## B4 ZnO, (Li_Zn + Li_Zn) complex, charge -1, spin 1/2, about C1 symmetry, nucleus: Zn with 4 O at 1.93 to 1.99 Å, 3.55 Å from the atom with the most spin
HSE06 results
remark: the isotropic part lacks core polarization
isotropic hyperfine coupling constant of ⁶⁷Zn: -1.75 MHz
axial component (A∥ − A_iso)/2 of the ⁶⁷Zn hyperfine tensor: -0.10 MHz

## InGaZnO4 (indium gallium zinc oxide) in P2/m, (Sn_Ga + Zn_Ga) complex, Ga and Zn ordered in rows, charge +1, spin 1/2, about C1 symmetry, nucleus: Zn with 4 O at 1.95 to 2.11 Å, part of the defect, 2.11 Å from the atom with the most spin
DD-PBE0 on HSE06 geometries results
remark: the isotropic part lacks core polarization
isotropic hyperfine coupling constant of ⁶⁷Zn: -10.7 MHz
axial component (A∥ − A_iso)/2 of the ⁶⁷Zn hyperfine tensor: -0.48 MHz

## wurtzite GaN in P63mc, (Be_Ga + Zn_Ga) complex, charge -1, spin 1/2, about C1 symmetry, nucleus: Zn with 4 N at 1.97 to 2.30 Å, part of the defect, 2.3 Å from the atom with the most spin
HSE06 results
remark: the isotropic part lacks core polarization
isotropic hyperfine coupling constant of ⁶⁷Zn: -44.6 MHz
axial component (A∥ − A_iso)/2 of the ⁶⁷Zn hyperfine tensor: 6.86 MHz

## monoclinic Ga2O3, (Zn_Ga + Li_i) complex, charge +1, spin 1/2, on the Ga site with 4 O at a mean 1.84 Å, about C1 symmetry, nucleus: Zn with 4 O at 1.85 to 2.02 Å and 1 Li at 2.27 Å, part of the defect, 1.92 Å from the atom with the most spin
r²SCAN on HSE06 geometries results
remark: the isotropic part lacks core polarization
isotropic hyperfine coupling constant of ⁶⁷Zn: -14.8 MHz
axial component (A∥ − A_iso)/2 of the ⁶⁷Zn hyperfine tensor: -1.75 MHz

## α-Al2O3, (Zn_Al + V_O) complex, charge 0, spin 1/2, about C1 symmetry, nucleus: Zn with 4 O at 1.96 to 2.17 Å, part of the defect and with the most spin
HSE06 results
remark: the isotropic part lacks core polarization
isotropic hyperfine coupling constant of ⁶⁷Zn: 218 MHz
axial component (A∥ − A_iso)/2 of the ⁶⁷Zn hyperfine tensor: 11.2 MHz

## bixbyite In2O3 in Ia-3, Zn on In's site next to Zn on In's site, charge -1, spin 1/2, on the In site with 6 O at a mean 2.18 Å and the In site with 6 O at a mean 2.19 Å, about C1 symmetry, nucleus: Zn with 5 O at 2.05 to 2.16 Å, part of the defect, 2.58 Å from the atom with the most spin
HSE06 results
remark: this charge is never the stable one; the isotropic part lacks core polarization
isotropic hyperfine coupling constant of ⁶⁷Zn: -14.4 MHz
axial component (A∥ − A_iso)/2 of the ⁶⁷Zn hyperfine tensor: 1.25 MHz

## zinc-blende Si0.5Ge0.5, point defect Zn_i, an ordered alloy, charge +1, spin 1/2, about Td symmetry, nucleus: Zn with 4 Si at 2.50 Å and 6 Ge at 2.83 Å, part of the defect and with the most spin
HSE06 results
remark: the isotropic part lacks core polarization
isotropic hyperfine coupling constant of ⁶⁷Zn: 798 MHz
axial component (A∥ − A_iso)/2 of the ⁶⁷Zn hyperfine tensor: 0.00 MHz

## 3C-GaP, (O_P + Zn_Ga) complex, charge -1, spin 1/2, about Cs symmetry, nucleus: Zn with 1 O at 2.12 Å and 3 P at 2.38 to 2.40 Å, part of the defect, 3.61 Å from the atom with the most spin
r²SCAN on HSE06 geometries results
remark: this charge is never the stable one; rough, as it's sensitive to the k-mesh; the isotropic part lacks core polarization
isotropic hyperfine coupling constant of ⁶⁷Zn: 2.50 MHz
axial component (A∥ − A_iso)/2 of the ⁶⁷Zn hyperfine tensor: 0.78 MHz

## wurtzite AlN in P63mc, (Be_Al + Zn_Al) complex, charge -1, spin 1/2, about Cs symmetry, nucleus: Zn with 4 N at 1.96 to 2.24 Å, part of the defect, 2.24 Å from the atom with the most spin
PBEsol on HSE06 geometries results
remark: the isotropic part lacks core polarization
isotropic hyperfine coupling constant of ⁶⁷Zn: -22.1 MHz
axial component (A∥ − A_iso)/2 of the ⁶⁷Zn hyperfine tensor: 8.63 MHz